Compound  Symmetry  Case  Functional  Result
trigonal Pt7Ag2  P-31m  -  DFT-PBEsol  bulk modulus 245 GPa
rhombohedral HgZn2S3  R3m  -  DFT (r2SCAN)  heat of formation -0.71 eV per atom
(10-10) hexagonal Sr6SiSn2 surface  P-62m  7.5 Å film  DFT (r2SCAN)  work function φ 2.44 eV
orthorhombic Ti2In  Cmcm  -  DFT (r2SCAN)  theoretical bandgap energy 0.00 eV
Sc3As2Te  C2/m  -  r²SCAN+SOC  N(E) within ~0.4 eV of EF 0.358 states/eV per atom
BaSr2Zn  P4/mmm  (110) surface, 11.2 Å film  r²SCAN+SOC  N(E) within ~0.2 eV of EF 1.213 states/eV per atom
(10-10) rhombohedral Pb2Sn2S3Se surface  R-3m  4.8 Å film  DFT-PBEsol  E_vac − E_VBM 4.56 eV
(100) monoclinic ScCuSSe surface  C2/m  18.6 Å film  DFT (r2SCAN)  conduction band minimum below the vacuum level 3.96 eV